Computed values

Task: estimate the r2SCAN meta-GGA result for the (100) face of calcium tungsten oxide (CaWO4) [I41/amd, tetragonal].
Answer: ionization potential 7.88 eV